Computed values

(11-1) monoclinic barium molybdenum oxide Ba<sub>3</sub>MoO<sub>6</sub> surface (space group #12), top layer O, then Ba, from the bulk band edges
functional: DFT-r2SCAN
conduction band minimum below the vacuum level: 1.62 eV

Ga<sub>0.631</sub>In<sub>0.369</sub>P (space group #216), random mixed crystal
functional: r2SCAN+rVV10
mean nearest-neighbour In–P distance: 2.52 angstrom
mean nearest-neighbour Ga–P distance: 2.37 angstrom